First-principles data

- Ru diffusion along the coincidence interface of Rh(111) with Si-terminated 3C-SiC(111), matched at 4:3 surface cells, rotated by 30°, SiC strained by 0.7% and 0.7%: PBEsol (remark: the same calculation in r2SCAN missed its lab check; an idealized interface) substitutional Ru energy relative to the most stable Ru site there 0.00 eV, E(Ru_Rh + V_Rh pair) − E(most stable Ru state there) 1.66 eV